Li3PaBr2Cl6 [C2/m] was studied in r2SCAN+rVV10, where its hole effective mass along the a axis equals 2.9 m0, its hole eff. mass (b direction) equals 11 m0 and its hole effective mass m_h* normal to the (001) plane equals 48 m0.
Within r2SCAN+rVV10, I3InK2 [Immm] is found to have a hole eff. mass (b direction) of 0.26 m0 and a hole effective mass along the a axis of 4.4 m0.
Y6SeO12 [R-3] was studied in r²SCAN, where its hole eff. mass (ab plane) equals 3.5 m0 and its hole effective mass along the c axis equals 8.9 m0.
Within r²SCAN, BaEu2ZnO5 [Pnma] is found to have a hole effective mass along the a axis of 1.4 m0 and a hole eff. mass (b direction) of 2.6 m0.
Within r²SCAN, CdSO3 (cadmium sulfite) [R-3] is found to have a hole eff. mass (ab plane) of 15 m0 and a hole effective mass along the c axis of 4.1 m0.
Bi5ClSr8 [I-4] was studied in r2SCAN+rVV10, where its hole eff. mass (ab plane) equals 0.46 m0 and its hole effective mass along the c axis equals 0.76 m0.
BaZnTe2O7 [Ama2] was studied in r²SCAN, where its hole effective mass along the a axis equals 0.66 m0, its hole effective mass along the c axis equals 3.1 m0 and its hole eff. mass (b direction) equals 26 m0.
Within r2SCAN+U, AlFeO4Sr [I-4] is found to have a hole eff. mass (ab plane) of 22 m0 and a hole effective mass along the c axis of 20 m0.
Within r2SCAN+rVV10, C18H8B2N4O4 [P-1] is found to have an effective hole mass along a direction 18 degrees from the crystallographic b axis of 0.51 m0 and an effective hole mass m_h parallel to [011] of 2.1 m0.
Within r²SCAN, Ca2PbF8 [C2/m] is found to have a hole effective mass along the c axis of 3.3 m0 and a hole effective mass along a* of 49 m0.
Br8I2KU [P-1] was studied in r2SCAN+rVV10, where its m_h* (9° from c*) equals 5.5 m0 and its m_h* at 21° from [110] equals 8.8 m0.
Within r²SCAN, MoNNa5O4 [Cmcm] is found to have a hole effective mass along the a axis of 10 m0, a hole effective mass along the c axis of 11 m0 and a hole eff. mass (b direction) of 37 m0.
F6Mn2Ra [P-31m] was studied in r2SCAN+U, where its hole eff. mass (ab plane) equals 8.8 m0.
Within r2SCAN+rVV10, PmRb3Se6Tb2 [C2/m] is found to have a hole eff. mass (b direction) of 0.53 m0, a hole effective mass along the a axis of 0.53 m0 and a hole effective mass m_h* normal to the (001) plane of 3.3 m0.
Within r²SCAN, CoIO6Ra [P312] is found to have a hole eff. mass (ab plane) of 13 m0 and a hole effective mass along the c axis of 16 m0.
Within r2SCAN+U, Hf4MnO24P6 [R-3] is found to have a hole eff. mass (ab plane) of 4.5 m0 and a hole effective mass along the c axis of 4.2 m0.
BiCdO3 [R3] was studied in r²SCAN, where its hole eff. mass (ab plane) equals 3.1 m0 and its hole effective mass along the c axis equals 3.3 m0.
Br5KLiNp [C2/c] was studied in r2SCAN+rVV10, where its hole eff. mass (6° from c) equals 3.3 m0, its valence-band hole effective mass at an angle of 6° to the reciprocal axis a* equals 18 m0 and its hole eff. mass (b direction) equals 48 m0.
Within r2SCAN+rVV10, ClH2S2Y [P21/m] is found to have a hole eff. mass (b direction) of 0.47 m0, a hole eff. mass (4° from c) of 2.4 m0 and a valence-band hole effective mass at an angle of 4° to the reciprocal axis a* of 12 m0.
Within r²SCAN, TlBi(SeO4)2 [R-3] is found to have a hole eff. mass (ab plane) of 2.5 m0 and a hole effective mass along the c axis of 0.82 m0.
As12Ba14Sn3 [R3] was studied in r2SCAN+rVV10, where its hole eff. mass (ab plane) equals 14 m0 and its hole effective mass along the c axis equals 10 m0.
BiCdClO2 [P21/m] was studied in r2SCAN+rVV10, where its hole eff. mass (b direction) equals 1.8 m0, its hole eff. mass (3° from c) equals 2.8 m0 and its valence-band hole effective mass at an angle of 3° to the reciprocal axis a* equals 5.1 m0.
Within r2SCAN+rVV10, KSeTl [P21/m] is found to have a hole eff. mass (b direction) of 0.64 m0, a hole effective mass at 4° from the a axis of 0.97 m0 and a m_h* (4° from c*) of 16 m0.
Within r²SCAN, Cl6Gd3N [P-1] is found to have a m_h* at 15° from [1−10] of 6.2 m0, a m_h* at 9° from [011] of 13 m0 and a m_h* at 2° from [11−1] of 18 m0.
Within r²SCAN, GdK3O8P2 [P21/m] is found to have a hole effective mass at 3° from the a axis of 7.5 m0, a hole eff. mass (b direction) of 10 m0 and a m_h* (3° from c*) of 20 m0.
CrN2 (chromium dinitride) [P63/mmc] was studied in r²SCAN, where its hole eff. mass (ab plane) equals 0.71 m0 and its hole effective mass along the c axis equals 0.66 m0.
Within r²SCAN, AgBa3BiO6 [R-3c] is found to have a hole eff. mass (ab plane) of 6.7 m0 and a hole effective mass along the c axis of 1.9 m0.
BiO9Ta3 [P21/m] was studied in r²SCAN, where its hole eff. mass (b direction) equals 1.7 m0, its m_h* at 21° from [10−1] equals 2.2 m0 and its m_h* at 3° from [101] equals 3.1 m0.
H6OsTh [R-3m] was studied in r²SCAN, where its hole eff. mass (ab plane) equals 2.1 m0 and its hole effective mass along the c axis equals 4.0 m0.
Within r²SCAN, BaSr2AlO4F [I4/mcm] is found to have a hole eff. mass (ab plane) of 2.5 m0 and a hole effective mass along the c axis of 1.6 m0.
Ba2Sr2Y2Cu6O13 [Fmm2] was studied in r²SCAN, where its hole effective mass along the a axis equals 0.46 m0 and its hole eff. mass (b direction) equals 0.48 m0.
Within r²SCAN, LiPO2F2 (lithium difluorophosphate) [C2/c] is found to have a m_h* at 11° from [101] of 13 m0.